Task: estimate the r2SCAN meta-GGA result for Li2CdSb (Fm-3m).
Answer: ħω_p 6.40 eV, vF,rms 11.6 ×10⁵ m/s and ρ·λ 14.1 ×10⁻¹⁶ Ω m²

Task: estimate the r2SCAN meta-GGA result for La2ZrIr3Ge4 (P-4m2).
Answer: ħω_p 3.98 eV, vF,rms 4.60 ×10⁵ m/s, ρ·λ 15.1 ×10⁻¹⁶ Ω m², minimum plasma energy ħω_p 2.70 eV, maximum Drude plasma frequency 4.49 eV and figure of merit ρλ along the optimal transport axis 12.5 ×10⁻¹⁶ Ω m²

Q: What does r2SCAN meta-GGA give for Ta2MoSi6 (C222)?
A: The ħω_p is 2.74 eV, the vF,rms is 4.00 ×10⁵ m/s, the ρ·λ is 29.5 ×10⁻¹⁶ Ω m², the minimum plasma energy ħω_p is 2.06 eV, the maximum Drude plasma frequency is 3.18 eV and the figure of merit ρλ along the optimal transport axis is 25.5 ×10⁻¹⁶ Ω m².

Task: estimate the r²SCAN+rVV10 result for Pd2InTe3 (P-3m1).
Answer: ħω_p 3.51 eV, vF,rms 5.29 ×10⁵ m/s, ρ·λ 23.2 ×10⁻¹⁶ Ω m², minimum plasma energy ħω_p 3.02 eV, maximum Drude plasma frequency 3.73 eV and figure of merit ρλ along the optimal transport axis 21.3 ×10⁻¹⁶ Ω m²

Task: estimate the r2SCAN meta-GGA result for NaBa5Pd2 (Immm).
Answer: ħω_p 2.15 eV, vF,rms 3.34 ×10⁵ m/s, ρ·λ 38.1 ×10⁻¹⁶ Ω m², minimum plasma energy ħω_p 1.86 eV, maximum Drude plasma frequency 2.55 eV and figure of merit ρλ along the optimal transport axis 27.9 ×10⁻¹⁶ Ω m²

Q: What does r2SCAN meta-GGA give for Sc5RhPt2 (Pbam)?
A: The ħω_p is 2.34 eV, the vF,rms is 2.41 ×10⁵ m/s, the ρ·λ is 23.8 ×10⁻¹⁶ Ω m², the minimum plasma energy ħω_p is 2.04 eV, the maximum Drude plasma frequency is 2.68 eV and the figure of merit ρλ along the optimal transport axis is 20.4 ×10⁻¹⁶ Ω m².

Q: What does r2SCAN meta-GGA give for Sr2MgIn (Fm-3m)?
A: The ħω_p is 4.22 eV, the vF,rms is 6.07 ×10⁵ m/s and the ρ·λ is 17.5 ×10⁻¹⁶ Ω m².

Task: estimate the r2SCAN meta-GGA result for BaPd2In (Pmmn).
Answer: ħω_p 4.29 eV, vF,rms 7.51 ×10⁵ m/s, ρ·λ 21.1 ×10⁻¹⁶ Ω m², minimum plasma energy ħω_p 2.12 eV, maximum Drude plasma frequency 5.72 eV and figure of merit ρλ along the optimal transport axis 12.7 ×10⁻¹⁶ Ω m²